Computed values

## H2O2* dissociation to 2 OH* on the Mo(110) surface covered with 4.5 N(CH3)2 per nm², periodic surface cell of 1.12 square nanometres
r2SCAN+rVV10//rev-vdW-DF2 results
remark: the same calculation in rev-vdW-DF2 missed its lab check on clean surfaces' barriers; the layer rearranges into a higher form than its reference, and a lower one may exist; only an estimate, as no saddle converged
transition-state energy relative to the adsorbed reactant: 0.03 eV
reverse activation barrier from the separately adsorbed products: 5.69 eV

## POF3(a) → PF2O(a) + F(a) on the Rh(100) facet
r2SCAN+rVV10//rev-vdW-DF2 results
remark: the same calculation in rev-vdW-DF2 missed its lab check
transition-state energy relative to the adsorbed reactant: 0.19 eV
E_TS relative to the gas-phase reactant: -0.87 eV